r2SCAN run on MgPb₄S₅ (space group Immm) finished: Debye temperature ΘD from the average sound velocity = 223.6 K
SevenNet-0 (machine-learned potential) run on Ag2ZnPbO4 (space group I-4) finished: volume per atom = 16.4 Å^3/atom